{"compound": "Nb4CrSi3", "space_group": "I4/mcm", "method": "r²SCAN", "mean atomic volume [A^3/atom]": 15.0}
{"compound": "HfRh4Zn2Al", "space_group": "P4/mmm", "system": "Pt_Rh center, substituted fraction x = 1/16", "method": "BEEF-vdW", "substitutional energy [eV]": -0.12}
{"compound": "CaY2O4", "space_group": "Fd-3m", "method": "r²SCAN", "polycrystalline longitudinal sound velocity [km s⁻¹]": 6.637, "transverse sound velocity vt of the polycrystalline aggregate [km s⁻¹]": 3.421, "elastic-constant Debye temperature TD [K]": 454.5}
{"compound": "Zn5In2S8", "space_group": "I-4m2", "method": "r²SCAN", "a-axis lattice constant [Å]": 7.691, "unit-cell parameter c [Å]": 10.96}
{"compound": "Ag4TeSe5", "space_group": "I4/m", "system": "(110) surface, 18.5 Å film", "method": "optB88-vdW", "remark": "doubtful: it includes the strain energy of another functional's geometry", "γ_surf [J/m²]": 0.57}
{"compound": "NaLaCoWO6", "space_group": "P21/m", "system": "neutral V_Co center, 40-atom host supercell", "method": "GGA-PBEsol", "density of states within about 0.4 eV of the Fermi energy [states/eV per atom]": 0.239, "near-EF spin polarization [%]": -67.68, "net spin magnetization integrated over the cell [μ_B]": 7, "maximum local spin moment [μ_B]": 2.697}
{"compound": "K2AgAuS2(010) surface", "space_group": "C2/m", "system": "9.5 Å thick film", "method": "GGA-PBEsol", "ionisation energy [eV]": 4.49}
{"compound": "GdCuO2", "space_group": "R-3m", "system": "(11-20) surface, 3.6 Å film", "method": "HISS", "ionisation energy [eV]": 5.69}
{"compound": "CsLiMgS2(100) surface", "space_group": "I-4m2", "system": "6.2 Å thick film", "method": "GGA-PBEsol", "ionisation energy [eV]": 4.45}
{"compound": "Mg2La8In", "space_group": "C2/m", "method": "HSE", "density of states within about 0.4 eV of the Fermi energy [states/eV per atom]": 0.885}
{"compound": "Pt4CuGa(100) surface", "space_group": "C2/m", "system": "5.5 Å thick film", "method": "r²SCAN", "average nearest-neighbor distance [Å]": 2.597, "geometric slab thickness excluding atomic radii [Å]": 3.380, "shortest interatomic distance d_min [Å]": 2.595}
{"compound": "Ta3IrRh2", "space_group": "P4/mmm", "system": "neutral Ta vacancy (next to 8 Rh and 4 Ta), 24-atom cell, from the pure elements", "method": "HSE", "remark": "doubtful: it includes the strain energy of another functional's geometry", "formation energy [eV]": 2.19}
{"compound": "La3Co(100) surface", "space_group": "Pnma", "system": "10.4 Å thick film", "method": "r2SCAN+SOC", "work function [eV]": 2.96}
{"compound": "PtIn", "space_group": "Pm-3m", "method": "r²SCAN", "bulk elastic modulus [GPa]": 160}
{"compound": "CaLa4Zn5(110) surface", "space_group": "P4/mmm", "system": "10.4 Å thick film", "method": "GGA-PBEsol", "density of states within about 0.2 eV of the Fermi energy [states/eV per atom]": 0.802}
{"compound": "Cu6NbWTe8", "space_group": "P-4m2", "system": "neutral Cu_Te center (next to 3 Cu and 1 W), 32-atom host supercell", "method": "r²SCAN", "density of states within about 0.4 eV of the Fermi energy [states/eV per atom]": 0.234}
{"compound": "kesterite copper zinc tin sulfide", "system": "Bi_Sn center, substituted fraction x = 1/5", "method": "HSE", "calculated largest eigenvalue gap in the neighborhood of the Fermi level [eV]": 0.831, "calculated ε(lowest unoccupied) − ε(highest occupied) [eV]": 0.450, "net spin magnetization integrated over the cell [μ_B]": 1, "maximum local spin moment [μ_B]": 0.144}
{"compound": "WAl3", "space_group": "C2/m", "system": "Zr_W center (11-fold site), 25% Zr doping", "method": "HISS+SOC", "density of states within about 0.4 eV of the Fermi energy [states/eV per atom]": 0.244}
{"compound": "Na4Zn2TiSnS2Se6", "space_group": "Cm", "method": "GGA-PBEsol", "remark": "doubtful", "directionally averaged hole effective mass (harmonic mean) [m_e]": 1.009}
{"compound": "NbRhNi(010) surface", "space_group": "Amm2", "system": "3.6 Å thick film", "method": "mBEEF", "remark": "doubtful: it includes the strain energy of another functional's geometry", "γ_surf [J/m²]": 2.39}
{"compound": "Mg2Cu3Si", "space_group": "P63/mmc", "method": "GGA-PBEsol", "density of states within about 0.4 eV of the Fermi energy [states/eV per atom]": 0.230}
{"compound": "Sr2Au2Sb(100) surface", "space_group": "Immm", "system": "11.4 Å thick film", "method": "mBEEF", "remark": "doubtful: it includes the strain energy of another functional's geometry", "γ_surf [J/m²]": 0.61}
{"compound": "Ti6MoCu", "space_group": "I4/mmm", "method": "GGA-PBEsol", "density of states within about 0.2 eV of the Fermi energy [states/eV per atom]": 1.198, "Voigt–Reuss–Hill shear modulus [GPa]": 51.61, "E_Hill [GPa]": 137.3, "single-crystal elastic constant C11 [GPa]": 197.5, "single-crystal elastic constant C12 [GPa]": 101.0, "single-crystal elastic constant C13 [GPa]": 112.2}
{"compound": "Cd3ZnS3Te", "space_group": "P1", "system": "neutral V_Te center (next to 2 Cd and 2 Zn), 32-atom cell, chemical potentials of the pure elements", "method": "MS0", "remark": "doubtful: it includes the strain energy of another functional's geometry", "formation energy [eV]": 2.43}
{"compound": "NaAlSi(100) surface", "space_group": "P4/nmm", "system": "8.2 Å thick film", "method": "r²SCAN", "γ_surf [J/m²]": 0.70}
{"compound": "V7WMo4Pd4", "space_group": "I4mm", "method": "GGA-PBEsol", "ΔHf [eV per atom]": -0.17}
{"compound": "Ti4Fe(100) surface", "space_group": "I4/m", "system": "3.5 Å thick film", "method": "PET-OMat-S (machine-learned potential)", "γ_surf [J/m²]": 2.03}
{"compound": "RhNi", "space_group": "I41/amd", "system": "(100) surface, 9.0 Å film", "method": "HSEsol", "remark": "doubtful: a missing or small moment may come from starting with too little spin, or none", "density of states within about 0.2 eV of the Fermi energy [states/eV per atom]": 0.871}
{"compound": "V3Si2", "space_group": "P4/mbm", "system": "(100) surface, 6.3 Å film", "method": "r²SCAN", "work function [eV]": 4.52}
{"compound": "IrCo2Al", "space_group": "P4/mmm", "method": "r²SCAN", "mean atomic volume [A^3/atom]": 11.9}
{"compound": "InGaAlP3", "space_group": "Pm", "system": "Ge_Ga center (site 1 of 2), substituted fraction x = 1/4", "method": "r²SCAN", "substitutional energy [eV]": 1.75}
{"compound": "RuNi3Cu2(11-20) surface", "space_group": "P3m1", "system": "3.8 Å thick film", "method": "GGA-PBEsol", "work function [eV]": 4.54}